DFT results

1. NiRb2Sb2(100) surface (space group Cmcm), slab thickness = 7.3 Å: r²SCAN+rVV10 calculated bandgap 0.6 eV
2. CuRhTi (space group Cmcm): PET-OMat-S (machine-learned potential) bulk elastic modulus 157 GPa
3. TiAg2MgS4 (space group I-4): DFT-PBEsol (remark: doubtful) electron band mass 1.08 mₑ
4. B1 AmP: DFT-PBEsol density of states within about 0.4 eV of the Fermi energy 2.041 states/eV per atom, electron spin polarization in an energy window around EF 96.35 %, maximum local spin moment 5.739 Bohr magnetons
5. Ga4CuPt3Ca2 (space group P-4m2), neutral antisite gallium on the platinum sublattice (GaPt) (4-fold site), pure-element reservoirs, 30-atom supercell: optB88-vdW (remark: doubtful: it includes the strain energy of another functional's geometry) formation energy E_f 1.0 eV
6. InIr2Mg(110) surface (space group Fm-3m), slab thickness = 4.5 Å: optB88-vdW (remark: doubtful: it includes the strain energy of another functional's geometry) specific surface energy 1.8 J m-2
7. MoTiSe4 (space group Cm), freestanding sheet, thickness of 2 layers: vdW-DF3-opt2 work function 5.9 eV
8. ZnAg6Au5 (space group Immm): hybrid DFT (HSE06) calculated bandgap 0.0 eV